DFT (LDA) gives BaFRhSb (P4/nmm) a density of states within about 0.4 eV of the Fermi level of 0.463 states/eV per atom.
DFT-r2SCAN predicts that Fe at the Rh position (FeRh) (site 1 of 2) in NbRh (Pmma) (1 in 12) has a density of states within about 0.4 eV of the Fermi level of 0.887 states/eV per atom.
DFT-r2SCAN gives Sn at the Nb position (SnNb) in wolframite-type scandium niobate (1 in 8) a lattice constant a of 4.825 Å, a lattice constant b of 5.696 Å, a lattice constant c of 5.115 Å, a mean distance from the doped site to its 6 nearest neighbours of 2.059 Å and a change in volume per atom of 0.663 %.
revTPSS predicts that antiperovskite Sc3InN (Pm-3m) has a density of states within about 0.4 eV of the Fermi level of 0.471 states/eV per atom.
In the lab, undoped Sc2S3 (Fddd) shows a band gap of 2.8 eV. DFT-HSE06 predicts that La at the Sc position (LaSc) (site 2 of 2) in scandium(III) sulfide (Fddd) (1 in 16) has a calculated widest gap near the Fermi level of 2.080 eV and a calculated gap between filled and empty levels of 2.080 eV.
DFT-r2SCAN predicts that Li at the Cu position (LiCu) (site 1 of 4) in Au₂Cu₄PdSn₅ (P3m1) (1 in 12) has a lattice constant a of 4.164 Å, a lattice constant c of 15.53 Å, a mean distance from the doped site to its 8 nearest neighbours of 2.729 Å and a change in volume per atom of 0.545 %.
PBEsol+D3(BJ) predicts that Sb at the S position (SbS) (site 1 of 3) in copper thiophosphate (Pmn2₁) (1 in 16) (remark: doubtful: it includes the strain energy of another functional's geometry) has a substitution energy of 2.59 eV.
DFT-r2SCAN gives a (001)-oriented surface of YZn₃ (Pnma) (14.9 Å film) a mean distance to the nearest neighbour of 2.637 Å, a distance between the film's outermost nuclei of 13.11 Å and a shortest distance between two atoms of 2.508 Å.
vdW-DF3-opt1 predicts that P at the Si position (PSi) (site 10 of 11) in C₂Si₁₁Sn₃ (P3m1) (2.27% P) (remark: doubtful: the cells may differ in a second way, such as a distortion that only some of them made, so their differences needn't come from the stated change) has a density of states within about 0.4 eV of the Fermi level of 0.157 states/eV per atom.
MS0 predicts that a (112̄0)-oriented surface of SbSc₂Te (R3m) (6.0 Å film) has a density of states within about 0.2 eV of the Fermi level of 0.581 states/eV per atom.
DFT-HSE06 predicts that a neutral O vacancy (site 3 of 4) in Mg3Zn4O7 (Imm2) (28-atom cell) has a calculated widest gap near the Fermi level of 2.476 eV and a calculated gap between filled and empty levels of 2.476 eV.
TM predicts that the (100) surface of Ti2NbZn (I4/mmm) (7.9 Å film) (remark: doubtful: it includes the strain energy of another functional's geometry) has a surface energy of 2.27 J/m2.
DFT-HSE06 predicts that a (100)-oriented surface of CoIr₄Ru₄ (I4/mmm) (8.0 Å film) has a net moment of 0.45 μB/atom.
MACE-MPA-0 (machine-learned potential) predicts that Al₃Ba₄H₄InSn₄ (P3m1) has an elastic constant C44 of 31.86 GPa, a highest zone-centre vibration of the computed cell of 1273 cm⁻¹, an energy of mixing from BaInSnH and BaAlSnH in the P3m1 structure of -1.532 meV/atom, a Poisson's ratio (Hill average) of 0.225, a longitudinal speed of sound in a polycrystal of 3.801 km/s and a transverse speed of sound in a polycrystal of 2.263 km/s.
r2SCAN+SOC predicts that a neutral Al-on-Ga antisite (AlGa) in AlGaScZn (Pmmm) (32-atom cell, from the pure elements) (remark: doubtful: it includes the strain energy of another functional's geometry) has a defect formation energy of 0.13 eV.
rVV10 gives a sheet of TeSe2 (R-3m) (2 layers) (remark: doubtful: the reference from which the result counts may be unsound) an ionization energy of 5.77 eV.
DFT-r2SCAN predicts that Li at the Cu position (LiCu) (site 5 of 5) in Cu₅Pt (Cm) (1 in 30) has a density of states within about 0.4 eV of the Fermi level of 0.353 states/eV per atom.
DFT-r2SCAN gives the (010) surface of sanguite (KCuCl3) (P21/c) (13.7 Å film) (remark: not the ground state) a largest spin moment on one atom of 0.554 μB.
HSEsol gives a (101̄1)-oriented surface of Cu₆Pt (R3̄) (12.9 Å film) a calculated band gap of 0.00 eV.
DFT-r2SCAN gives W4PtCuAl10 (Fmmm) a lattice constant a of 7.589 Å, a lattice constant b of 7.594 Å and a lattice constant c of 16.43 Å.
DFT (LDA) gives the (001) surface of Tl2HgGeTe4 (I-42m) (10.5 Å film) (remark: doubtful: it includes the strain energy of another functional's geometry) a surface energy of 0.61 J/m2.
DFT-PBEsol gives Ba at the Ca position (BaCa) in CaIn₄MgNi₂ (Amm2) (1 in 4) a substitution energy of 0.59 eV.
DFT-PBEsol predicts that a (010)-oriented surface of BiO₈Sc₂W (Cmmm) (10.3 Å film) has a work function of 6.05 eV.
DFT-r2SCAN predicts that O at the N position (ON) in rock-salt zirconium nitride (1 in 16) has a lattice constant a of 4.590 Å, a mean distance from the doped site to its 6 nearest neighbours of 2.390 Å and a change in volume per atom of 0.169 %.